A neutral Fe-on-Ni antisite (next to 5 Co, 3 Fe and 4 Ni) in Fe2Co5Ni5 (space group C2/m) (36-atom cell) was studied in DFT-r2SCAN, where its electronic density of states near the Fermi level (within about 0.4 eV) equals 0.776 states/eV per atom, its spin polarization near the Fermi level equals -65.33 %, its total spin moment per cell equals 57.1 μB and its largest atomic spin magnetic moment equals 3.047 μB.